Calculated properties

Within HSE06 hybrid DFT, CoPt₂Ni(100) in I4/mmm (t_film = 9.4 Å) (remark: doubtful: the cells may be in different spin or electronic states, so their differences needn't come from the stated change) is found to have a net magnetic moment μ of 1.08 μB/atom. FeCoPt₅Ni₃ in Cm was studied in OFR2, where its net magnetic moment μ equals 0.91 μB/atom. MnAu5In in P4/mmm was studied in DFT-LDA, where its net magnetic moment μ equals 0.61 μB/atom. The (0001) surface of Ba3MnN3 in P63/m (13.6 Å film) was studied in HSE06 hybrid DFT, where its net magnetic moment μ equals 0.17 μB/atom. Within GGA-PBEsol, Mn₅Fe₂Ni₃ in Cmmm is found to have a net magnetic moment μ of 1.90 μB/atom. Fe₃Ga₂Ge₄ in Cmcm was studied in GGA-PBEsol, where its net magnetic moment μ equals 0.03 μB/atom. Within r2SCAN meta-GGA, IrCoCuAl in F4̄3m is found to have a net magnetic moment μ of 0.36 μB/atom. The (100) surface of Cs2MoOBr5 in I4mm (3.7 Å film) was studied in r2SCAN+D3(BJ), where its net magnetic moment μ equals 0.11 μB/atom. yttrium nickelate(001) in Pnma (t_film = 7.7 Å) was studied in r2SCAN+rVV10, where its net magnetic moment μ equals 0.20 μB/atom. MnAl₃(100) in P4₂/mnm (t_film = 6.2 Å) was studied in GGA-PBEsol, where its net magnetic moment μ equals 0.27 μB/atom. A (110) film of NiFe (about 10 Å thick ({110} on the underlying cubic axes), with Co for the outermost Fe) was studied in HSE12s, where its net magnetic moment μ equals 1.98 μB/atom. LiBa₂RuO₆(110) in Fm3̄m (t_film = 5.6 Å) was studied in HSE06 hybrid DFT, where its net magnetic moment μ equals 0.10 μB/atom. Fe2IrRh6 in C2/m was studied in r2SCAN+rVV10, where its net magnetic moment μ equals 0.79 μB/atom. Within HSE06 hybrid DFT, the (110) surface of Ta2VFe in P4/mmm (4.3 Å film) is found to have a net magnetic moment μ of 0.75 μB/atom. Within MS1, BaMnP(100) in P4/nmm (t_film = 9.4 Å) is found to have a net magnetic moment μ of 0.65 μB/atom. Co₃Pd in P6̄m2 was studied in r2SCAN meta-GGA, where its net magnetic moment μ equals 1.43 μB/atom.